DFT results

1. Hf3TiNb2N6 (hafnium titanium niobium nitride) (P-3m1, trigonal), under biaxial strain of +0.75% in the (0001) plane: r²SCAN unit-cell edge length a 3.167 Å, unit-cell parameter c 15.27 Å, theoretical density 10.68 g/cc, average nearest-neighbour interatomic distance 2.215 Å, min. N–1NN distance 2.204 Å, longest N bond length in the first coordination shell 2.268 Å
2. Ni-Fe compound NiFe (P-6m2, hexagonal): GGA-PBEsol unit-cell edge length a 2.473 Å, unit-cell parameter c 4.057 Å, theoretical density 8.851 g/cc, average nearest-neighbour interatomic distance 2.473 Å; vs experimental value: NiFe (tetrataenite, P4/mmm): density = 8.28 g/cm³